Simulation summary

Crystal & Space group & System & Theory & Remark & Result & lab value \\
\hline
B1 YN & - & (001) facet, d$_{slab}$ = 14.7 Å & WC & - & theoretical band gap 0.15 eV & bulk YN (Fm-3m): band gap 1.5 eV \\
GeSi$_2$N$_4$ & #6 & point defect C$_\text{N}$ (site 2 of 8), 1 out of 16 & revPBE & doubtful: it includes the strain energy of another functional's geometry & ΔE$_{sub}$ 2.86 eV & - \\
AuGaAl & P4mm & (110) surface, 6.5 Å film & PBEsol & - & mean density of states in a window of roughly ±0.2 eV centred on E$_F$ 0.373 states/eV per atom & - \\
Ta2AsP & Imm2 & - & MACE-MPA-0 (machine-learned potential) & - & bulk elastic modulus 202 GPa & - \\